DFT results

Task: estimate the r2SCAN+rVV10 result for PbHfF8 in Amm2, no. 38.
Answer: ΔEf -3.08 eV/atom

Task: estimate the PBEsol result for ErNbRu2 in Fm-3m, no. 225.
Answer: ΔEf -0.33 eV/atom

Q: What does r2SCAN give for CaLaH5 in P4/mmm, no. 123?
A: The ΔEf is -0.68 eV/atom.

Task: estimate the r2SCAN+rVV10 result for Ba5Te2O11 in Immm, no. 71.
Answer: ΔEf -2.44 eV/atom

Task: estimate the r2SCAN result for ThAuPb in F-43m.
Answer: ΔEf -0.55 eV/atom

Task: estimate the PBE result for RbRh2BiSb in I4mm, no. 107.
Answer: ΔEf -0.35 eV/atom

Q: What does r2SCAN+rVV10 give for ordered Cs0.5Na1.5U2MoO10 in P-1, no. 2?
A: The ΔEf is -2.82 eV/atom.

In the lab, Ni3B (Pnma) shows a formation enthalpy of -88.9 kJ/mol, or -0.23 eV/atom (orthorhombic, 298 K).
Q: What does r2SCAN give for trinickel boride in Pnma, no. 62?
A: The ΔEf is -0.24 eV/atom.